Simulation summary

Rb2PbSbH (P2_1/m) was studied in r2SCAN+rVV10, where its energy above hull (E_hull) equals 68 meV/atom, its cohesive energy of the solid equals 2.28 eV/atom, its volumetric mass density equals 4.30 g cm⁻³ and its formation energy per atom including spin-orbit coupling equals -0.297 eV/atom. Zn2MnSiO4(OH)2 (P2_1/c) was studied in r2SCAN+U, where its DOS effective mass m_d* of the conduction band equals 0.42 m_0, its conduction-band effective DOS at room temperature equals 6.9e+18 cm^-3, its energy separation to the next conduction band of the same spin equals 1.28 eV, its effective mass of holes equals 9.4 m_0, its m*_DOS,h equals 9.0 m_0 and its valence band effective density of states N_v at room temperature equals 6.8e+20 cm^-3. Ti3Pt3Al2 intermetallic (P6_3/mcm) was studied in r2SCAN, where its theoretical band gap with SOC equals 0.00 eV. Within r2SCAN, barium molybdenum oxide (Ba3MoO6) (R-3) is found to have a CBM effective mass of 1.50 m_0. Zr2TcIr intermetallic (Fm-3m) was studied in r2SCAN, where its free-carrier plasma frequency equals 3.89 eV, its rms Fermi velocity ⟨v_F²⟩^(1/2) equals 6.73 ×10⁵ m/s and its product of resistivity and mean free path equals 23.3 ×10⁻¹⁶ Ω m². YRh4Al8 intermetallic (I4/mmm) was studied in r2SCAN, where its PDOS(E_F) of yttrium 4d orbitals per eV per atom of Y equals 0.65, its PDOS(E_F) of rhodium 4d orbitals per eV per atom of Rh equals 0.45 and its PDOS(E_F) of aluminum 3p orbitals per eV per atom of Al equals 0.31. Within r2SCAN, magnesium cobalt iridium arsenide (Mg2CoIrAs2) (Ibam) is found to have a formation energy per atom of -0.41 eV/atom. NiAlCr4S8 (F-43m) was studied in r2SCAN, where its mean atomic spin moment of nickel including its induced spin density equals 0.99 Bohr magnetons and its mean atomic spin moment of chromium including its induced spin density equals 2.94 Bohr magnetons. Within r2SCAN+rVV10 shifted to the HSE06 gap, C7H4OCl2 (P2_1) is found to have a direct absorption edge (α = 1 μm⁻¹) of 3.62 eV, a theoretical energy difference ΔE (absorption onset minus band gap) of 0.04 eV, a direct absorption edge (α = 10 μm⁻¹) of 3.67 eV, an absorption coefficient at 589 nm from direct transitions of 0.00 per μm and an ideal solar cell efficiency η (thickness L = 0.5 μm, direct absorption) of 0.8 %. Within r2SCAN, hafnium titanium palladium arsenide (HfTi2Pd4As4) (Pm) is found to have a volume of 17.2 Å3/atom. HfTaN (P4/nmm) was studied in r2SCAN, where its C11 equals 350 GPa, its C12 equals 142 GPa, its C13 equals 180 GPa, its C33 equals 442 GPa, its C44 equals 129 GPa and its C66 equals 150 GPa. V3Rh (Pm-3n) was studied in r2SCAN, where its free-carrier plasma frequency equals 3.81 eV, its rms Fermi velocity ⟨v_F²⟩^(1/2) equals 3.96 ×10⁵ m/s and its product of resistivity and mean free path equals 13.8 ×10⁻¹⁶ Ω m². potassium zinc gold selenide (KZnAuSe2) (Cmme) was studied in r2SCAN+rVV10, where its theoretical smallest direct gap including spin–orbit coupling (SOC) equals 1.55 eV. Within r2SCAN+U, strontium iron tin oxide (Sr4FeSnO8) (P4/mmm) is found to have a shortest Fe–O distance of 1.91 Å, a shortest Sn–O distance of 1.99 Å and a shortest Sr–O distance of 2.44 Å. Within r2SCAN, Sc4MgAg intermetallic (P4/mmm) is found to have a volume of 22.9 Å3/atom. BaFeMo2O8 (C2/m) was studied in r2SCAN+U shifted to the HSE06 gap, where its theoretical energy difference ΔE (absorption onset minus band gap) equals 0.13 eV, its direct absorption edge (α = 10 μm⁻¹) equals 2.95 eV, its absorption coefficient at 589 nm from direct transitions equals 0.00 per μm and its ideal solar cell efficiency η (thickness L = 0.5 μm, direct absorption) equals 10.4 %. Ag3UCl8 (C222) was studied in HSE06, where its theoretical E_g^dir equals 2.42 eV. W10Si3B3 (Fmm2) was studied in r2SCAN, where its electronic density of states at the Fermi level N(E_F) equals 0.51 per eV per atom. Within r2SCAN+rVV10, strontium palladium bismuth antimonide (Sr2Pd4Bi3Sb) (P-4m2) is found to have a DOS at the Fermi level (SOC included) of 0.45 per eV per atom. rubidium manganese bromide (RbMnBr4) (C2/c) was studied in r2SCAN+U+rVV10, where its saturation magnetic polarisation J_s equals 0.26 T. Within r2SCAN+rVV10, Y2NICl2 (C2/m) is found to have a volume of 27.3 Å3/atom. Within r2SCAN+rVV10 shifted to the HSE06 gap, PaOSeCl (R3m) is found to have a theoretical energy difference ΔE (absorption onset minus band gap) of 0.25 eV, a direct absorption edge (α = 10 μm⁻¹) of 2.47 eV, an absorption coefficient at 589 nm from direct transitions of 0.00 per μm and an ideal solar cell efficiency η (thickness L = 0.5 μm, direct absorption) of 12.4 %. Within HSE06, Eu2PuMoO6 (C2/m) is found to have a theoretical E_g of 0.09 eV. lithium thallium technetium bromide (LiTlTcBr6) (P-31c) was studied in r2SCAN+rVV10, where its magnetization M equals 0.00 μB/atom.